Calculated properties

When hexagonal As2PdZr2 (P63/mmc, No. 194) is calculated with DFT-r2SCAN, the imaginary dielectric function ε_2 (interband only) at 3 eV is 13 and the imaginary dielectric function ε_2 (interband only) at 5 eV is 9.3. We ran DFT-r2SCAN on tetragonal Cu4RuY5 (P4/mmm, No. 123) and found that its formation energy per atom is -0.26 eV/atom. We ran DFT-r2SCAN on orthorhombic AuCaZn (Pnma, No. 62) and found that its modulus of the zinc nuclear quadrupole coupling e²Qq/h is 8.14 MHz and its highest nuclear quadrupole resonance frequency of zinc is 2.35 MHz. We ran r2SCAN+U+rVV10 shifted to the HSE06 gap on CoTeO4 (P2/m) and found that its refractive index n (λ → ∞) is 2.00, its electronic dielectric constant is 4.01, its index of refraction n for 589 nm light is 2.06, its long-wavelength refractive-index anisotropy is 0.249, its birefringence at a wavelength of 589 nm is 0.276 and its photon energy at which the direct absorption coefficient reaches 1 μm⁻¹ is 3.07 eV. When triclinic O7P2VZn (P-1, No. 2) is calculated with DFT-HSE06, the theoretical minimum vertical gap between the valence and conduction bands is 3.19 eV. We ran DFT-r2SCAN on orthorhombic Ag2Y3Zn9 (Immm, No. 71) and found that its G is 41.2 GPa, its E-modulus is 107 GPa, its Poisson's ratio (μ) is 0.29, its mass density is 7.09 g cm⁻³, its bulk modulus B is 86.7 GPa and its universal anisotropy index A^U is 0.36. We ran DFT-r2SCAN on orthorhombic BaF7NaZr (Pnma, No. 62) and found that its E_hull is 0.0 meV per atom, its crystal binding energy relative to isolated atoms is 5.46 eV/atom and its mass density is 4.57 g cm⁻³. We ran r2SCAN+rVV10 on hexagonal AsS3SeTl3 (P63, No. 173) and found that its E_hull is 40 meV per atom, its crystal binding energy relative to isolated atoms is 3.08 eV/atom, its mass density is 6.09 g cm⁻³ and its ΔE_f with SOC is -0.273 eV/atom. We ran DFT-r2SCAN on triclinic Ag2C2O5 (P1, No. 1) and found that its band gap pressure coefficient is 20.6 meV/GPa, its theoretical volume deformation potential of the band gap a_V is -0.68 eV, its theoretical a_V (lowest direct gap) is -0.69 eV and its bulk modulus B is 32.9 GPa. When C24H26Cd2N4O10 (P-1) is calculated with r2SCAN+rVV10, the effective density of states in the valence band at room temperature is 1.6e+21 cm⁻³ and the ΔE(VB1–VB2) is 0.06 eV. We ran DFT-r2SCAN on monoclinic Ni5Si4Sr2 (C2/m, No. 12) and found that its imaginary dielectric function ε_2 (interband only) at 0.5 eV is 57, its imaginary dielectric function ε_2 (interband only) at 0.75 eV is 30, its imaginary dielectric function ε_2 (interband only) at 1 eV is 23, its imaginary dielectric function ε_2 (interband only) at 1.25 eV is 17, its imaginary dielectric function ε_2 (interband only) at 1.5 eV is 17 and its imaginary dielectric function ε_2 (interband only) at 2 eV is 13. We ran r2SCAN+U on monoclinic Fe3O12Te4 (P21/c, No. 14) and found that its theoretical energy band gap is 1.47 eV. We ran DFT-HSE06 on monoclinic CoNiSe4 (P21/c, No. 14) and found that its theoretical energy band gap is 0.00 eV. We ran DFT-r2SCAN on monoclinic Ca2Ga9Ir3 (C2/c, No. 15) and found that its 3d-projected local density of states at the Fermi level per eV per calcium atom is 0.37, its 5d-projected local density of states at the Fermi level per eV per iridium atom is 0.38, its 4s-projected local density of states at the Fermi level per eV per gallium atom is 0.036 and its 4p-projected local density of states at the Fermi level per eV per gallium atom is 0.25. When triclinic MgMoO6Sc2 (P1, No. 1) is calculated with r2SCAN+U shifted to the HSE06 gap, the theoretical E_onset − E_g is 0.11 eV, the photon energy at which the direct absorption coefficient reaches 10 μm⁻¹ is 4.35 eV, the α at 589 nm (direct transitions only) is 1.2 per μm and the theoretical maximum power conversion efficiency of a 0.5 μm thick solar cell from direct absorption is 10.2 %. We ran DFT-r2SCAN on orthorhombic AlGeY (Cmcm, No. 63) and found that its lightness in the CIE L*a*b* color space is 77, its redness (a*) is 2, its b* value is -1 and its CIELAB chroma is 2.